First-principles data

Task: estimate the r²SCAN result for Ba3Si8Sr in R32, no. 155.
Answer: compression modulus 58 GPa

Task: estimate the GGA-PBEsol result for B5Bi2As2Sb in R3m (+2% biaxial strain in the (0001) plane, other dimensions held) (remark: without LO-TO splitting).
Answer: highest Γ-point phonon frequency 646 cm^-1

Q: What does rVV10 give for B20 RuSi (ε = +3% along [001], all other strain components zero)?
A: The min. optical phonon freq. at Γ (imag. as negative) is 150.7 cm^-1.

Task: estimate the Hartree-Fock result for BiSbSe3 in R3m, no. 160 (at p = 3 GPa).
Answer: theoretical E_g (direct) 4.736 eV

Task: estimate the PET-OMat-S (machine-learned potential) result for B2 CoTi (+3% biaxial strain parallel to (110)) (remark: without LO-TO splitting).
Answer: highest Γ-point phonon frequency 219 cm^-1

Q: What does HSE give for Cu2CdSiS4 in Pmn21 (at 5 GPa)?
A: The theoretical E_gap is 2.55 eV.
Measurements on Cu2CdSiS4 (orthorhombic, Pmn21) at ambient pressure find a band gap of 2.45 eV.

Task: estimate the MACE-MPA-0 (machine-learned potential) result for BaLa2HfO6 in R3.
Answer: compression modulus 103 GPa

Q: What does MACE-MPA-0 (machine-learned potential) give for LaLu3Ag4O4 in I4mm (remark: doubtful: the cell and its end members may not have kept one structure)?
A: The mixing energy relative to LaAgO and LuAgO in the P4/nmm structure is 14.84 meV/atom.

Task: estimate the GGA-PBEsol result for CaO6TeZr in P312, no. 149.
Answer: directionally averaged long-wavelength refractive index 1.972 and birefringence n_∥ − n_⊥ relative to the optic axis -0.287

Q: What does r²SCAN give for Al7AsP2Sb4 in R3m, no. 160?
A: The min. optical phonon freq. at Γ (imag. as negative) is 35.36 cm^-1, the directionally averaged lattice thermal conductivity κ_L at 300 K is 29.04 W/m·K, the in-plane (⊥ c) lattice thermal conductivity at 300 K is 32.45 W/m·K and the orientation-averaged phonon thermal conductivity at 300 K for isotopically pure material is 29.56 W/m·K.

Q: What does r²SCAN give for NbTe in P63/mmc, no. 194?
A: The volume is 21.7 Å^3/atom.

Q: What does HSE give for GaRhZr4 in I422, no. 97?
A: The min. optical phonon freq. at Γ (imag. as negative) is 55.58 cm^-1.